SrRuOF$_{4}$ (C2/c, monoclinic) by r²SCAN -> calculated direct gap E$_{g}$^dir 0.90 eV